Calculated properties

| formula | space group | case | theory | remark | substitution energy E_sub [eV] |
|---|---|---|---|---|---|
| tetragonal Sr2MgAg | P4/mmm, no. 123 | Zn atom occupying a Mg lattice site (Zn_Mg), 1 in 8 | TM | doubtful: it includes the strain energy of another functional's geometry | 0.1 |
| trigonal NbTi2Si2C5 | P3m1, no. 156 | Ge atom occupying a C lattice site (Ge_C) (next to 3 Si and 1 Ti), 1 in 15 | BEEF-vdW | doubtful: it includes the strain energy of another functional's geometry | 1.5 |
| orthorhombic GeSi8C | Imm2, no. 44 | P atom occupying a Si lattice site (P_Si) (site 5 of 8), 1 in 40 | PET-OMat-S (machine-learned potential) | - | -0.2 |
| tetragonal V2Al3 | P4/m, no. 83 | Ge atom occupying an Al lattice site (Ge_Al) (next to 6 Al and 6 V), 1 in 18 | r²SCAN | - | 0.4 |
| hexagonal ZrO | P-62m | Ag substituting for Zr (6-fold site), 1 in 18 | HSE | - | 5.3 |
| Cu2HgSiS4 | Pmn21 | V substituting for Si, 1 in 4 | GGA-PBEsol | - | 0.0 |
| tetragonal Ca4Au3Sb | I4/mmm, no. 139 | Ag atom occupying an Au lattice site (Ag_Au) (14-fold site), 1 in 12 | SevenNet-0 (machine-learned potential) | - | 0.8 |
| orthorhombic Hf2FePdCu2Al2 | Pmm2, no. 25 | Au atom occupying a Pd lattice site (Au_Pd), 1 in 4 | MACE-MPA-0 (machine-learned potential) | - | 0.6 |
| orthorhombic V3Pd5 | Cmmm, no. 65 | Ti atom occupying a vanadium lattice site (Ti_V) (next to 8 Pd and 4 V), 1 in 12 | GGA-PBEsol | - | -0.5 |
| C14 TaCo2 | P63/mmc | Mn substituting for Ta, 1 in 12 | HSE | doubtful | -0.6 |
| hexagonal La2Cu9Mn3P7 | P-6, no. 174 | Te atom occupying a P lattice site (Te_P) (next to 3 Cu and 6 Mn), 1 in 14 | r²SCAN | not the ground state | 1.2 |
| hexagonal Pd2Sn3 | P6_3/mmc, no. 194 | In atom occupying a Pd lattice site (In_Pd), 1 in 12 | mBEEF | doubtful: it includes the strain energy of another functional's geometry | 1.8 |